Computed values

At the r2SCAN level, Mg2Cu3ZnS6 (space group P2/m) shows a density of states within about 0.4 eV of the Fermi level of 0.343 states/eV per atom.